DFT results

[hybrid DFT (HSE06)] Ca4BiTe2Br [I4/mmm]: lattice constant a = 6.344 Å, c-axis lattice parameter = 12.90 Å
[r2SCAN+rVV10] OsHCl6 [C2/m]: lattice constant a = 6.174 Å, unit-cell parameter b = 10.47 Å, c-axis lattice parameter = 6.025 Å
[DFT (r2SCAN)] Al3Co [P-3m1]: lattice constant a = 2.790 Å, c-axis lattice parameter = 8.285 Å
[DFT (r2SCAN)] SrSnTeO6 [P312], In substituting for Sn, 1 in 6: lattice constant a = 5.336 Å, c-axis lattice parameter = 5.354 Å, average distance from the dopant site to its 6 nearest neighbors = 2.144 Å, atomic volume change ΔΩ/Ω_0 = 0.417 %
[DFT (r2SCAN)] orthorhombic PtSi [Pnma], Mo_Pt, 1-in-16 replacement: lattice constant a = 5.603 Å, unit-cell parameter b = 3.559 Å, c-axis lattice parameter = 6.034 Å, average distance from the dopant site to its 10 nearest neighbors = 2.675 Å, atomic volume change ΔΩ/Ω_0 = -0.235 %
[DFT (r2SCAN)] SnSi5C6 [R3], Sb_Si (site 2 of 3), x_Sb = 20%: lattice constant a = 5.591 Å, c-axis lattice parameter = 16.19 Å, average distance from the dopant site to its 4 nearest neighbors = 2.132 Å, atomic volume change ΔΩ/Ω_0 = 9.076 %
[DFT (r2SCAN)] Zn2SnSiAs4 [I-42m]: lattice constant a = 5.702 Å, c-axis lattice parameter = 11.43 Å
[DFT (r2SCAN)] NiNb3Se6 [P6322], Co_Ni, 1-in-4 replacement (remark: not the ground state): lattice constant a = 6.050 Å, c-axis lattice parameter = 12.59 Å, average distance from the dopant site to its 6 nearest neighbors = 2.527 Å, atomic volume change ΔΩ/Ω_0 = 0.152 %
[DFT (r2SCAN)] Al7Au2Y3 [R-3m], Li_Au, x_Li = 16.7%: lattice constant a = 5.530 Å, c-axis lattice parameter = 26.09 Å, average distance from the dopant site to its 6 nearest neighbors = 2.693 Å, atomic volume change ΔΩ/Ω_0 = -0.195 %
[DFT (r2SCAN)] La3Pd4 [P21/m]: lattice constant a = 4.089 Å, unit-cell parameter b = 15.22 Å, c-axis lattice parameter = 5.728 Å
[DFT (PBEsol)] Sn2RuLa5, (010) film, ≈12-Å-thick layer, indices in the ordered crystal's lattice basis: lattice constant a = 4.763 Å, unit-cell parameter b = 8.132 Å, mean nearest-neighbor separation = 2.948 Å, z_max − z_min of the atomic positions = 10.97 Å
[DFT (PBEsol)] Ni3GeS4 [I-42m], Cr_Ni (site 1 of 2), 1-in-12 replacement: lattice constant a = 5.092 Å, c-axis lattice parameter = 10.17 Å, average distance from the dopant site to its 4 nearest neighbors = 2.242 Å, atomic volume change ΔΩ/Ω_0 = 0.992 %
[DFT (PBEsol)] FeMn2As [F-43m]: lattice constant a = 5.637 Å, density = 8.925 g/cm3, mean nearest-neighbor separation = 2.441 Å, Fe–neighbour distance averaged over the 8 closest atoms = 2.441 Å
[DFT (r2SCAN)] WMo3Ge5Si3 [P4mm]: lattice constant a = 3.276 Å, c-axis lattice parameter = 16.12 Å
[DFT (r2SCAN)] ZnPdLa2 [P21/m], Al_Zn, 1-in-8 replacement: lattice constant a = 6.058 Å, unit-cell parameter b = 4.709 Å, c-axis lattice parameter = 8.126 Å, average distance from the dopant site to its 9 nearest neighbors = 3.116 Å, atomic volume change ΔΩ/Ω_0 = 0.358 %
[DFT (r2SCAN)] CsMnF4 [P4/n], Zn substituting for Mn, 1 in 4: lattice constant a = 7.913 Å, c-axis lattice parameter = 6.358 Å, average distance from the dopant site to its 4 nearest neighbors = 2.011 Å, atomic volume change ΔΩ/Ω_0 = -0.710 %
[DFT (r2SCAN)] PtSn3S6Te2 [Cm], In_Sn (next to 4 S and 2 Te), 1-in-12 replacement: lattice constant a = 12.83 Å, unit-cell parameter b = 7.752 Å, c-axis lattice parameter = 7.401 Å, average distance from the dopant site to its 6 nearest neighbors = 2.745 Å, atomic volume change ΔΩ/Ω_0 = -0.375 %
[DFT (PBEsol)] Pt4Co5Fe [Amm2]: lattice constant a = 4.240 Å, unit-cell parameter b = 2.662 Å, c-axis lattice parameter = 22.42 Å, density = 14.84 g/cm3, mean nearest-neighbor separation = 2.512 Å, Co–neighbour distance averaged over the 12 closest atoms = 2.599 Å
[DFT (PBEsol)] In3Au2, (0001) film, ca. 13 Å thick: lattice constant a = 4.458 Å, mean nearest-neighbor separation = 2.767 Å, z_max − z_min of the atomic positions = 11.14 Å
[DFT (r2SCAN)] YGa5Al [P4/mmm], Ca substituting for Y, 16.7% Ca (remark: doubtful: the k-mesh, or the interpolation on it, may be too coarse): lattice constant a = 4.467 Å, c-axis lattice parameter = 6.799 Å
[DFT (r2SCAN)] MgCu5 [P6/mmm]: lattice constant a = 4.807 Å, c-axis lattice parameter = 4.068 Å
[r2SCAN+D3(BJ)] TaSnTiSe6 [P3m1], As_Se (site 6 of 6), 1-in-24 replacement: lattice constant a = 3.628 Å, c-axis lattice parameter = 18.44 Å, average distance from the dopant site to its 3 nearest neighbors = 2.564 Å, atomic volume change ΔΩ/Ω_0 = -0.135 %
[DFT (r2SCAN)] Sr4SbTe3 [Pm-3m], Sn_Sb, 1-in-4 replacement: lattice constant a = 6.719 Å, average distance from the dopant site to its 6 nearest neighbors = 3.501 Å, atomic volume change ΔΩ/Ω_0 = 0.329 %
[DFT (r2SCAN)] Au3RhHf2 [P4mm]: lattice constant a = 3.505 Å, c-axis lattice parameter = 8.677 Å
[hybrid DFT (HSE06)] Cd4Zn3SeS6 [C2], far pair: lattice constant a = 5.697 Å, unit-cell parameter b = 40.44 Å, c-axis lattice parameter = 5.697 Å, shortest Se–Se distance = 6.311 Å
[DFT (r2SCAN)] BaAu6Si8 [R-3], Ga substituting for Si (6-fold site), 1 in 16: lattice constant a = 9.081 Å, c-axis lattice parameter = 12.19 Å, average distance from the dopant site to its 6 nearest neighbors = 2.557 Å, atomic volume change ΔΩ/Ω_0 = 0.780 %
[r2SCAN+D3(BJ)] Al4S4TeSe [Cm] (remark: doubtful: two programs disagree under rev-vdW-DF2): lattice constant a = 20.60 Å
[DFT (r2SCAN)] Zn4Pt3La2Mg [C222], Ag_Zn (site 1 of 3), 1-in-12 replacement: lattice constant a = 5.771 Å, unit-cell parameter b = 5.779 Å, c-axis lattice parameter = 11.89 Å, average distance from the dopant site to its 8 nearest neighbors = 2.809 Å, atomic volume change ΔΩ/Ω_0 = 0.587 %
[DFT (r2SCAN)] InGa2As2Sb [I-4m2], Be substituting for Ga, 1 in 10: lattice constant a = 4.179 Å, c-axis lattice parameter = 17.94 Å, average distance from the dopant site to its 4 nearest neighbors = 2.386 Å, atomic volume change ΔΩ/Ω_0 = -1.885 %
[DFT (r2SCAN)] Sn2Cd2PSb3 [C2], Bi_Cd, x_Bi = 8.33%: lattice constant a = 14.06 Å, unit-cell parameter b = 6.492 Å, c-axis lattice parameter = 6.417 Å, average distance from the dopant site to its 4 nearest neighbors = 2.981 Å, atomic volume change ΔΩ/Ω_0 = 1.600 %
[DFT (r2SCAN)] AlAu8Pd2 [P-1]: lattice constant a = 4.126 Å, unit-cell parameter b = 6.419 Å, c-axis lattice parameter = 7.523 Å
[DFT (r2SCAN)] AlTa4C3 MAX phase, La_Ta (6-fold site), x_La = 4.17%: lattice constant a = 3.146 Å, c-axis lattice parameter = 24.39 Å, average distance from the dopant site to its 6 nearest neighbors = 2.428 Å, atomic volume change ΔΩ/Ω_0 = 2.364 %